| crystal | symmetry | theory | remark | net spin moment [μB/atom] |
|---|---|---|---|---|
| CuBe4O5 | C2 | r2SCAN+U | the magnetic order is undecided | 0.1 |
| Cs₂Cl | I4/mmm | vdW-DF3-opt2 | - | 0.0 |
| TiNbO₃N | Amm2 | r2SCAN+U | - | 0.0 |
| LiHfO(AsO₄) | Pnma | r2SCANh | - | 0.0 |
| RbInTe₂ | I4/mcm | DFT-HSE06 | - | 0.0 |
| Hg₂Ge₂O₇ | Fd3̄m | r2SCAN+rVV10 | - | 0.2 |
| NaTl₃Cl₄ | R3m | r2SCAN+rVV10 | - | 0.0 |
| MgNbO₃ | R3c | DFT-HSE06 | - | 0.2 |
| Ga₂Se₅ | C2 | r2SCAN+rVV10 | - | 0.0 |
| cubic CaHfF₆ | - | DFT-r2SCAN | - | 0.0 |
| Li₃Ir₂ | P6₃/mmc | DFT-PBEsol | - | 0.0 |
| Sr₃Ca₂YAlSn₅O₁₈ | P3 | DFT-HSE06 | - | 0.0 |